crystal  system  functional  remark  0 K thermochemical threshold energy [eV]
Cl⁻ production by DEA to gas-phase CCl2Br with CClBr as the neutral fragment  -  CCSD(T)//ωB97X-D3(BJ)  not checked against measurements  -0.72
gas-phase dissociative ionization e⁻ + EtPO3H2 → PO(OH)2⁺ + C2H5 + 2 e⁻  parent molecule: ethylphosphonic acid  ωB97M-V//ωB97X-D3(BJ)  not checked against measurements  11.91
gas-phase DI process e⁻ + Zn(OSiH3) → Zn + SiH3O⁺ + 2e⁻ accompanied by isomerization of the fragment ion  -  CCSD(T)//ωB97X-D3(BJ)  not checked against measurements  8.35
gas-phase electron-impact dissociative ionization e + YFCl2 → YCl2⁺ + F + 2e  -  r²SCAN-D4//ωB97X-D3(BJ)  not checked against measurements  13.31